{"compound": "cubic perovskite LaAlO₃", "system": "[110] axis strained uniaxially by +1.5%", "method": "DFT-PBE", "electron effective mass [m_0]": 0.57}
{"compound": "TaNbP2", "space_group": "Pmm2", "system": "-3% biaxial strain in the (001) plane, other dimensions held", "method": "DFT (LDA)", "remark": "doubtful", "D(E) averaged from about 0.2 eV below to about 0.2 eV above E_F [states/eV per atom]": 0.111}
{"compound": "Ti4CN3", "space_group": "Cmmm", "system": "-2% biaxial strain in the (001) plane", "method": "LDA (VWN)", "D(E) averaged from about 0.2 eV below to about 0.2 eV above E_F [states/eV per atom]": 0.363}
{"compound": "zinc chromium tantalum oxide Zn₂Cr₂Ta₂O₉", "space_group": "C2, monoclinic", "method": "DFT (r2SCAN)", "maximum spin magnetic moment on a single atom [μ_B]": 3.670}